Simulation summary

gaseous TaF5(C2H4) (name: (ethylene)pentafluorotantalum) was studied in G0W0@ωB97X-D3(BJ)//ωB97X-D3(BJ) (remark: not checked against measurements), where its vertical ionization energy from occupied level 13 (counted from the HOMO, degenerate levels as one) equals 26.1 eV, its vertical ionization energy from occupied level 14 (counted from the HOMO, degenerate levels as one) equals 36.0 eV and its vertical ionization energy from occupied level 15 (counted from the HOMO, degenerate levels as one) equals 36.9 eV.